With ωB97X-D3(BJ), we obtain for gaseous ZnF(NH2) (name: amidofluorozinc) a Hirshfeld charge on the Zn atom of 0.62 e, a Hirshfeld charge on the F atom of -0.38 e and a Hirshfeld charge on the amido ligand of -0.23 e.
Calculations on gaseous ZnMeCl (name: chloro(methyl)zinc) with ωB97X-D3(BJ) yield a Hirshfeld charge on the Zn atom of 0.51 e, a Hirshfeld charge on the methyl ligand of -0.19 e and a Hirshfeld charge on the Cl atom of -0.33 e.
Calculations on gaseous ZnMeI⁺ (doublet, cation of: iodo(methyl)zinc) with ωB97X-D3(BJ) yield a Hirshfeld charge on the Zn atom of 0.59 e, a Hirshfeld charge on the methyl ligand of -0.04 e, a Hirshfeld charge on the I atom of 0.45 e, a Hirshfeld spin population on the Zn atom of 0.03, a Hirshfeld spin population on the methyl ligand of 0.00 and a Hirshfeld spin population on the I atom of 0.98.
With ωB97X-D3(BJ), we obtain for gaseous ZnEtCl⁺ (doublet, cation of: chloro(ethyl)zinc) a Hirshfeld charge on the Zn atom of 0.73 e, a Hirshfeld charge on the ethyl ligand of 0.43 e, a Hirshfeld charge on the Cl atom of -0.15 e, a Hirshfeld spin population on the Zn atom of 0.20, a Hirshfeld spin population on the ethyl ligand of 0.74 and a Hirshfeld spin population on the Cl atom of 0.06.
With ωB97X-D3(BJ), we obtain for gaseous ZnEt(NEt2)⁻ (doublet, anion of: (diethylamido)(ethyl)zinc) (remark: the ion is at best metastable) a Hirshfeld charge on the Zn atom of 0.07 e, a Hirshfeld charge on the ethyl ligand of -0.47 e, a Hirshfeld charge on the diethylamido ligand of -0.60 e, a Hirshfeld spin population on the Zn atom of 0.66, a Hirshfeld spin population on the ethyl ligand of 0.18 and a Hirshfeld spin population on the diethylamido ligand of 0.17.
Calculations on gaseous Zn(O2CH)⁻ (singlet, rearranged, anion of: (formato)zinc) with ωB97X-D3(BJ) yield a Hirshfeld charge on the Zn atom of -0.27 e.
With ωB97X-D3(BJ), we obtain for gaseous ZnPh2⁺ (doublet, cation of: diphenylzinc) a Hirshfeld charge on the Zn atom of 0.58 e, a least positive Hirshfeld charge on one phenyl ligand of -0.08 e, a most positive Hirshfeld charge on one phenyl ligand of 0.50 e, a Hirshfeld spin population on the Zn atom of 0.06, a lowest Hirshfeld spin population on one phenyl ligand of 0.03 and a highest Hirshfeld spin population on one phenyl ligand of 0.91.
With ωB97X-D3(BJ), we obtain for gaseous ZnEt(OSiH3)⁺ (doublet, cation of: ethyl(siloxo)zinc) a Hirshfeld charge on the Zn atom of 0.79 e, a Hirshfeld charge on the ethyl ligand of 0.44 e, a Hirshfeld charge on the siloxo ligand of -0.22 e, a Hirshfeld spin population on the Zn atom of 0.19, a Hirshfeld spin population on the ethyl ligand of 0.74 and a Hirshfeld spin population on the siloxo ligand of 0.06.